| compound | symmetry | system | theory | remark | result |
|---|---|---|---|---|---|
| reduced-density amorphous InGaZnO4 (ρ = 4.75 g cm⁻³) | - | O atom (bonded to 2 In and 1 Ga; 3.75 Å from the defect) at an O vacancy holding one H (charge -1; as H on metal; the missing O was bonded to 3 In; nearest metals In at 1.6 Å, In at 1.9 Å, In at 2.1 Å, Zn at 3.0 Å and Zn at 3.3 Å) | r2SCAN | not checked against measurements; a learned potential made the glass; it may ionize in a larger cell; metals trap two of the electrons, and in HSE06 such forms are almost never as stable as charge +1; without the cell's charged background, about 0.2 eV higher per unit of positive charge; with the core hole its sign may differ | initial-state O 1s binding-energy shift (relative to its element's mean in the defect-free film) -0.74 eV; initial-state O 1s binding-energy shift (relative to the same atom without the defect) -0.30 eV |
| clean Ru(0001) | - | reaction [C5H14NSi]* + HfCp2Cl2 → Cl* + [C5H14NSi]Hf(C5H5)2Cl* (HfCp2Cl2 = dichlorobis(cyclopentadienyl)hafnium) at a full inhibitor layer of (dimethylamino)trimethylsilane (bound by SiMe3(NMe2) → SiC5H14N* + ½ H2; 1.9 per nm²), supercell area of 1.57 nm² | r2SCAN+rVV10 | an unconfirmed saddle | Bader charge of the reacting Ru atom at the transition state -0.06 e; Bader charge of the reacting N atom at the transition state -1.44 e; Bader charge of the reacting Hf atom at the transition state 2.24 e; Bader charge of the reacting Cl atom at the transition state -0.69 e |
| the gas-phase abstraction SiCl(CH3)3 + H → Si(CH3)3 + HCl | - | - | transition-state theory with Eckart tunneling on PW6B95-D3(BJ)//ωB97X-D3(BJ) | - | log10 of the rate constant in cm³ molecule⁻¹ s⁻¹ (100 °C, high-pressure limit) -20.7; log10 of the rate constant in cm³ molecule⁻¹ s⁻¹ (200 °C, high-pressure limit) -18.6; log10 of the rate constant in cm³ molecule⁻¹ s⁻¹ (300 °C, high-pressure limit) -17.2; log10 of the rate constant in cm³ molecule⁻¹ s⁻¹ (400 °C, high-pressure limit) -16.2 |
| α-quartz silica | P3_221 | O-site P, M_tot = 2 μ_B at q = +1, M_tot = 1 μ_B at q = 0 | r2SCAN | the spin is unsure | mass-weighted displacement ΔQ between the charge states (+1/0) 2.72 amu^½ Å; largest displacement of an atom between the charge states (+1/0) 0.22 Å |
| HfCl4 adsorbed on Si(100)-(2×1), with one F on each dimer atom | - | coverage 0.85 per nm², intact | r2SCAN+rVV10 | at best metastable, as a reacted form is lower in r2SCAN+rVV10 | net Bader charge on the adsorbate 0.06 e; vacuum level shift on adsorption 0.06 eV |
| gas-phase dissociative ionization e⁻ + SiF3(NMe2) → SiF3⁺ + NMe2 + 2 e⁻ | - | - | PBE0-D3(BJ)//ωB97X-D3(BJ) | not checked against measurements | thermochemical threshold energy at 0 K 13.55 eV |
| Sc-doped polar orthorhombic Hf0.5Zr0.5O2 (Pca2₁) with Sc on 6.25% of cation sites and charge-compensating vacancies on 1.56% of O sites | - | (111) film, in-plane biaxial strain -3%, a single quasi-random Hf15Zr15Sc2O63 configuration | r2SCAN | not checked against measurements | mean static permittivity (at fixed strain) 22.4; static permittivity normal to the film (at fixed strain) 23.5; mean optical permittivity 4.84; static permittivity along the long axis a (at fixed strain) 19.0; static permittivity along b (at fixed strain) 22.8; static permittivity along the polar axis c (at fixed strain) 25.3 |
| a-HfO2 (6.7 OH/nm²) | - | reaction [C2H5O]* + MoCl5 → Cl* + [C2H5O]MoCl4 at a full inhibitor layer of ethanol (bound by EtOH + OH* → C2H5O* + H2O; 5.9 per nm²), supercell area of 1.19 nm² | HSE06-D3(BJ)//r2SCAN+rVV10 | not checked against measurements; an unconfirmed saddle; one patch of a glass that a learned potential made | transition-state energy (relative to the separated reactants) 0.32 eV |
| gaseous AlMe(PH3) | - | name: methyl(phosphine)aluminium | PBE0-D3(BJ)//ωB97X-D3(BJ) | not checked against measurements; more diffuse functions might bind the anion more; the ion is at best metastable | adiabatic electron affinity 0.27 eV; anion vertical detachment energy 0.43 eV |
| amorphous In-Ga-Zn-O (In:Ga:Zn = 2:1:1) | - | In atom (neighbours O at 2.12, 2.13, 2.21, 2.25, 2.25 and 2.35 Å; nearest metal Zn at 2.87 Å; 4.93 Å from the defect) at an O vacancy (charge +1; the missing O was bonded to 1 In, 1 Ga and 1 Zn; nearest metals Ga at 1.8 Å, In at 2.3 Å, Zn at 2.6 Å, Ga at 3.4 Å and Zn at 3.5 Å) | r2SCAN | a learned potential made the glass; it may ionize in a larger cell; this form is never the stable one in HSE06 | net s spin on the atom (in its PAW sphere) 0.004 electrons; net p spin on the atom (in its PAW sphere) 0.002 electrons; net d spin on the atom (in its PAW sphere) 0.001 electrons |
| amorphous Al2O3 with 7.2 OH per nm² | - | pinacolborane adsorbed, 1.11 nm² cell | ωB97M-V//r2SCAN+rVV10 | not checked against measurements; includes a surface proton's move; one patch of a glass that a learned potential made; the slab has a lower form | molecular adsorption energy (negative if bound) -1.36 eV |
| a-HfO2 on a-Al2O3 | - | O atom (bonded to 3 Hf at 2.05 to 2.19 Å; 5.0 Å from the defect's centre; 4.3 Å into the amorphous HfO2 from the interface) at an O vacancy (charge +2; 1.7 Å into the amorphous HfO2 from the interface) in a stack | HSE06 ΔSCF | atoms' shifts narrowly missed their lab check; one small model of the interface; includes a wider rearrangement of the stack | core-level O 1s binding-energy shift (relative to the same atom without the defect) 1.35 eV |